Simulation summary

At the PBE0-D3(BJ) on r2SCAN+rVV10 geometries level, the reaction Hf-O + H2S → Hf-SH + H-O of one molecule with one Hf-O bond in amorphous HfSiO4 network (one bond chosen as representative, 2.02 Å long, coordination 6 O at the attacked Hf and 3 Hf at the leaving O, angles to the bond at that O 113° and 147°) (remark: a learned potential made the glass; the attacked bond doesn't fully break) shows a calculated gamma-point energy gap of the simulation cell at the TS geometry of 6.23 eV and a calculated zone-center band gap of the reacted supercell of 5.60 eV.
At the r2SCAN+rVV10 level, the reaction Sr-O + NH3 → Sr-NH2 + H-O of one molecule with one Sr-O bond in amorphous SrTiO3 network (at one 2.5 Å bond picked as typical, with the attacked Sr bonded to 8 O, and the leaving O to 1 Ti and 4 Sr at angles of 87°, 95°, 104° and 105° to the bond) (remark: a learned potential made the glass; the attacked bond doesn't fully break) shows a calculated gamma-point energy gap of the simulation cell at the TS geometry of 3.45 eV and a calculated zone-center band gap of the reacted supercell of 3.28 eV.
According to r2SCAN+rVV10, the reaction La-O + NH3 → La-NH2 + H-O of one molecule with one La-O bond in amorphous La2Si2O7 network (attack at La in 8-fold O coordination, breaking a typical 2.64 Å bond to O, which has 1 Si and 3 La nearest neighbors and bond angles of 94°, 98° and 113° with that bond) (remark: a learned potential made the glass) has a calculated Γ-point band gap of the cell before the molecule is introduced of 4.90 eV and a calculated HOMO–LUMO gap of the reactant-complex cell at Γ of 4.90 eV.
According to r2SCAN+rVV10, the reaction In-O + HCl → In-Cl + H-O of one molecule with one In-O bond in amorphous InGaZnO4 network (bond length 2.15 Å (representative site), attacked In bonded to 5 O, leaving O bonded to 1 Ga, 1 Zn and 2 In, angles to the bond 105°, 106° and 120°) (remark: a learned potential made the glass; the molecule falls apart with no barrier) has a calculated zone-center band gap of the reacted supercell of 1.45 eV.
According to r2SCAN+rVV10, the reaction Si-O + CH3OH → Si-OCH3 + H-O of one molecule with one Si-O bond in amorphous Zn2SiO4 (at one 1.58 Å bond picked for a low transition state, with the attacked Si bonded to 4 O, and the leaving O to 1 Si and 1 Zn at an angle of 136° to the bond) (remark: a learned potential made the glass) has a calculated Γ-point band gap of the cell before the molecule is introduced of 2.66 eV and a calculated HOMO–LUMO gap of the reactant-complex cell at Γ of 2.87 eV.
According to r2SCAN+rVV10, the reaction Si-N + HCl → Si-Cl + H-N of one molecule with one Si-N bond in amorphous Si2N2O (at one 1.7 Å bond picked as typical, with the attacked Si bonded to 4 N, and the leaving N to 3 Si at angles of 111° and 116° to the bond) (remark: a learned potential made the glass; the molecule splits at another bond first; the attacked bond doesn't fully break) has a calculated zone-center band gap of the reacted supercell of 3.73 eV.
At the r2SCAN+rVV10 level, the reaction Si-CH3 + H2S → Si-SH + CH4 of one molecule with one Si-CH3 bond in amorphous porous organosilicate (SiCOH) with a 2:3 molar ratio of methyl groups to silicon (Si27C18O45H54 structural model) (at one 1.84 Å bond picked as typical, with the attacked Si bonded to O at 1.62, O at 1.62, O at 1.64 and C at 1.84 Å, and the leaving C to H at 1.09, H at 1.09, H at 1.10 and Si at 1.84 Å at angles of 111°, 111° and 111° to the bond) (remark: the glass is a bond-switching model) shows a calculated Γ-point band gap of the cell before the molecule is introduced of 6.33 eV, a calculated HOMO–LUMO gap of the reactant-complex cell at Γ of 5.05 eV, a calculated gamma-point energy gap of the simulation cell at the TS geometry of 4.42 eV and a calculated zone-center band gap of the reacted supercell of 5.31 eV.
At the PBE0-D3(BJ) on r2SCAN+rVV10 geometries level, the reaction Si-C + H2S → Si-SH + H-C of one molecule with one Si-C bond in H-free a-SiO_xC_y with 9 at.% C (cell composition Si42C10O64) (d(Si–C) = 1.97 Å at one site picked for a low product energy, attacked Si coordination 3 O + 1 C, leaving C coordination 4 Si, ∠ to bond 100°, 110°, 111°) (remark: the glass is a bond-switching model; the highest of 2 saddles) shows a calculated gamma-point energy gap of the simulation cell at the TS geometry of 6.48 eV.